DFT results

We ran MACE-MPA-0 (machine-learned potential) on Vac_W^0 in WCr4Al in F-43m, #216 (24 atoms per supercell, pure elements as reference) and found that its ΔE_f is 3.6 eV.
We ran DFT (r2SCAN) on Vac_Ti^0 in TiMnTe4 in P-3m1, #164 (24 atoms per supercell, pure elements as reference) (remark: doubtful: it includes the strain energy of another functional's geometry) and found that its ΔE_f is 3.8 eV.
When Va_N^0 (site 2 of 5) in Zr5V2C2N5 in P1, #1 (28 atoms per supercell, pure elements as reference) is calculated with SevenNet-l3i5 (machine-learned potential), the ΔE_f is 2.7 eV.
When Vac_B^0 (site 3 of 3) in congolite (iron chlorine boracite) (48 atoms per supercell, pure elements as reference) is calculated with hybrid DFT (HSE06) (remark: doubtful: it includes the strain energy of another functional's geometry), the ΔE_f is 7.3 eV.
We ran DFT (r2SCAN) on Vac_N^0 in Zr8C4N3O in R-3m, #166 (32 atoms per supercell, pure elements as reference) and found that its ΔE_f is 3.5 eV.
When Ti_In^0 in MgTiPdIn in P4mm, #99 (32 atoms per supercell, pure elements as reference) is calculated with hybrid DFT (HSE06) (remark: doubtful: it includes the strain energy of another functional's geometry), the ΔE_f is 0.2 eV.
When a neutral Sb vacancy (site 5 of 6) in InGaAl4Sb6 in P1 (24-atom cell, from the pure elements) is calculated with PET-OMat-S (machine-learned potential), the ΔE_f is 2.7 eV.
When Vac_Rh^0 in Y2RhSi2 in C2/m, #12 (30 atoms per supercell, pure elements as reference) is calculated with hybrid DFT (HSE06) (remark: doubtful: it includes the strain energy of another functional's geometry), the ΔE_f is 3.2 eV.
We ran r2SCAN+SOC on Nb_Sb^0 in Nb5GaSb2 in C2/c, #15 (32 atoms per supercell, pure elements as reference) (remark: doubtful: it includes the strain energy of another functional's geometry) and found that its ΔE_f is 1.5 eV.
When Vac_Cd^0 (site 4 of 5) in Cd5ZnSTe5 in P3m1, #156 (36 atoms per supercell, pure elements as reference) is calculated with PET-OMat-S (machine-learned potential), the ΔE_f is 2.5 eV.
When H_i^0 in CaCl2-type platinum dioxide (24-atom simulation cell, O-rich chemical potentials) is calculated with DFT-LDA (remark: doubtful: it includes the strain energy of another functional's geometry), the ΔE_f is -0.8 eV.
We ran hybrid DFT (HSE06) on S_Ge^0 in Y8Ge3PS4 in R-3m, #166 (32 atoms per supercell, pure elements as reference) (remark: doubtful: it includes the strain energy of another functional's geometry) and found that its ΔE_f is -2.5 eV.
When a neutral Mg vacancy (10-fold site) in Ba2Mg6Ge3 in P31m (33-atom cell, from the pure elements) is calculated with PET-OMAD-S (machine-learned potential), the ΔE_f is 1.1 eV.
We ran DFT (PBEsol) on Y_i^0 in Mg3Y3PdCuAl in P3, #143 (27 atoms per supercell, pure elements as reference) and found that its ΔE_f is 2.5 eV.
We ran DFT (PBEsol) on Ni_Cr^0 in CrNi2 in I4/mmm, #139 (27-atom simulation cell, Ni-rich chemical potentials) and found that its ΔE_f is 0.2 eV.
We ran hybrid DFT (HSE06) on Nb_Al^0 (next to 8 Al and 4 Mo) in TiNbMo2Al12 in I4/mmm, #139 (32 atoms per supercell, pure elements as reference) (remark: doubtful: it includes the strain energy of another functional's geometry) and found that its ΔE_f is 0.6 eV.
We ran DFT (r2SCAN) on Sr_i^0 in Sr2AuAl7 in P4mm, #99 (40 atoms per supercell, pure elements as reference) and found that its ΔE_f is 3.7 eV.
When As_N^0 (site 2 of 3) in Ga2NAs in Pm, #6 (24 atoms per supercell, pure elements as reference) is calculated with r2SCAN+D3(BJ), the ΔE_f is -0.5 eV.
When Mo_As^0 in MoPAs in C2/m, #12 (36 atoms per supercell, pure elements as reference) is calculated with MACE-MPA-0 (machine-learned potential), the ΔE_f is 1.6 eV.
We ran DFT (r2SCAN) on Vac_Mg^0 in MgPd2Cu in P4/mmm, #123 (32 atoms per supercell, pure elements as reference) and found that its ΔE_f is 2.4 eV.
We ran DFT (r2SCAN) on a neutral N vacancy (next to 3 Ta and 3 W) in Ta2WCN2 in P3m1 (24-atom cell, from the pure elements) and found that its ΔE_f is 4.7 eV.
We ran hybrid DFT (HSE06) on Al_Ga^0 (site 4 of 4) in InGa4Al3N8 in Cm, #8 (32 atoms per supercell, pure elements as reference) and found that its ΔE_f is -1.9 eV.
We ran DFT-LDA on a neutral P vacancy (site 1 of 3) in In2Ga3P5 in C2 (30-atom cell, from the pure elements) (remark: doubtful: it includes the strain energy of another functional's geometry) and found that its ΔE_f is 3.0 eV.
When Te_i^0 in Cd2Zn4SeTe5 in P3m1, #156 (36 atoms per supercell, pure elements as reference) is calculated with DFT (PBEsol), the ΔE_f is 1.8 eV.
When Vac_Ca^0 (site 1 of 2) in Ca8As5Se in I-4, #82 (28 atoms per supercell, pure elements as reference) is calculated with r2SCAN+SOC (remark: doubtful: it includes the strain energy of another functional's geometry), the ΔE_f is 3.6 eV.
When a neutral Al vacancy (site 2 of 2) in Sc4Al3N7 in C2/m (42-atom cell, from the pure elements) is calculated with MACE-MPA-0 (machine-learned potential), the ΔE_f is 6.0 eV.
When Zr_Y^0 in YZrB4 in P6/mmm, #191 (24 atoms per supercell, pure elements as reference) is calculated with hybrid DFT (HSE06) (remark: doubtful: it includes the strain energy of another functional's geometry), the ΔE_f is -1.2 eV.
When Y_Nb^0 in YNbAsO in P4/nmm, #129 (32 atoms per supercell, pure elements as reference) is calculated with DFT-LDA (remark: doubtful: it includes the strain energy of another functional's geometry), the ΔE_f is 0.3 eV.
When Vac_Hf^0 (next to 2 S and 4 Se) in a sheet of HfSSe (36 atoms per supercell, pure elements as reference) is calculated with SevenNet-0 (machine-learned potential), the ΔE_f is 6.1 eV.
When Vac_Pb^0 (site 2 of 4) in Pb4SnSe4Te in Cm, #8 (30 atoms per supercell, pure elements as reference) is calculated with optB86b-vdW (remark: doubtful: it includes the strain energy of another functional's geometry), the ΔE_f is 2.1 eV.
When Vac_Ti^0 (next to 1 C and 5 N) in Ti2NbCN2 in I4mm, #107 (54 atoms per supercell, pure elements as reference) is calculated with DFT (r2SCAN), the ΔE_f is 3.8 eV.
We ran DFT (r2SCAN) on Vac_Ta^0 (next to 3 Al, 3 Fe, 9 Mn and 1 Ta) in Ta3Mn7FeAl in P3m1, #156 (36 atoms per supercell, pure elements as reference) and found that its ΔE_f is 4.5 eV.